First-principles data

formula; space group; functional; average distance from the Zn site to its 6 nearest neighbors [Å]
In₄ZnS₃; P2/c; r2SCAN; 2.780
Pb₂Zn₃HgTe₆; C2/m; r2SCAN; 2.900
Pb3Zn2Sn3S8; Cm; PBEsol; 2.688